First-principles data

At the r2SCAN level, TlGe2PTe4 in Cmmm shows an E_f of 0.03 eV per atom.
According to r2SCAN, CuAuAl2Te4 in I-42m (temperature: 300) has a highest principal lattice thermal conductivity (LTC) at room temperature from an r2SCAN phonon BTE calculation of 1.27 W m-1 K-1, an isotope-pure κph at room temperature, averaged over directions (BTE, r2SCAN) of 1.11 W m-1 K-1, a four-phonon (4ph) share of scattering among the phonons responsible for heat transport at room temperature from the Peierls–Boltzmann equation in r2SCAN of 24.0 %, a κ-weighted median phonon MFP (r2SCAN, BTE, 300 K) of 7.6 nm, a lattice thermal conductivity along the a axis at room temperature from the Boltzmann transport equation with r2SCAN of 1.27 W m-1 K-1 and a lattice thermal cond. κ_latt ∥ b (T = 300 K, r2SCAN, Boltzmann eq.) of 1.27 W m-1 K-1.
At the r2SCAN+rVV10 level, Ge3TeSe2 in P-3m1 shows a density of 5.52 g/cc, a formation energy with respect to competing phases of 20 meV atom⁻¹, a crystal binding energy relative to isolated atoms of 3.51 eV per atom and a N(EF) of 0.08 per eV per atom.
At the r2SCAN level, a Li2PtSi3(11-22) slab in P63/mmc shows an E_vac − EF of 4.39 eV.
According to vdW-DF3-opt2, Ga3SiAsTeSe2 in P3m1 has a density of 4.85 g/cc and a formation energy with respect to competing phases of 42 meV atom⁻¹.
According to r2SCAN+U, K2Cu2(SeO3)3 in P21/c has a density of 4.24 g/cc and a formation energy with respect to competing phases of 10 meV atom⁻¹.
At the r2SCAN+U level, V2Mo3O14 in Pmn21 shows a net magnetization of 0.00 μB per atom.
At the Boltzmann equation in PET-MAD, on a structure that the potential relaxed and DFT didn't level, Sr2BiI in R-3m (temperature: 300) shows a mean phonon thermal conductivity κph at room temperature from the Peierls-Boltzmann equation with a learned interatomic potential of 0.58 W m-1 K-1, a largest principal value of the lattice thermal conductivity tensor at room temperature (machine learning interatomic potential, phonon BTE) of 0.60 W m-1 K-1, a smallest principal value of the MLIP-based BTE lattice thermal conductivity tensor at room temperature of 0.56 W m-1 K-1, a lattice thermal conductivity anisotropy ratio κ_max/κ_min at room temperature (BTE, machine-learned potential) of 1.06, a MLIP-BTE average κ_lat at room temperature with no isotope scattering of 0.58 W m-1 K-1 and a MLIP-predicted mean relative line width of the phonon modes at room temperature from the Peierls-Boltzmann equation of 5.07 %.
According to r2SCAN+rVV10, the (110) surface of Cs2TlP7 in Cm (remark: perhaps lowered by a distortion) has a surface energy σ of 0.34 J m-2.
According to DD-RSH-CAM with spin-orbit coupling, Cu2BeTiSe4 in P-42m has a computed band-gap energy of 2.64 eV.
According to phonons at Γ and the response to a field (r2SCAN), In4S3 in C2/m (temperature: 600, bands: hse06, carriers: holes, doping: 19) has a relative permittivity εr (static, AMSET input) of 20.6 and an effective polar phonon energy of 15 meV.
At the linear response in PBEsol level, TiNb3 in Immm shows an electron-phonon coupling constant λ of 1.39.
According to r2SCAN, Fe3Pd2 in P4/mmm has a bulk modulus K of 173 GPa.
According to a photodiode's simulation (drift-diffusion, with HSE06's gap and carriers and r2SCAN+rVV10's spectrum), AlGeTe in R-3m (wavelength: 940, thickness: 800, diameter: 10, bias: 2.8, gap: HSE06, bands: hse06) has a photodiode 3 dB bandwidth of 64.16 GHz, a quantum efficiency at a wavelength of 940 nm of 10 %, a η × f_3dB of 6.11 GHz and a saturation photocurrent density of 18628.9 A/cm².
According to r2SCAN+rVV10, ordered SiTe0.5S1.5 in P2221 has a density of 3.16 g/cc, a formation energy with respect to competing phases of 35 meV atom⁻¹ and a crystal binding energy relative to isolated atoms of 4.11 eV per atom.
According to r2SCAN, LiHf2ZrN4 in P4/mmm has a smallest unscreened plasma frequency for any polarisation direction of 5.19 eV, an intraband plasma frequency maximised over crystal directions of 5.24 eV, a plasma frequency along the a axis of 5.24 eV, an ωp,b of 5.24 eV, a c-axis plasma frequency of 5.19 eV and a Fermi velocity (RMS average) of 9.97 10⁵ m/s.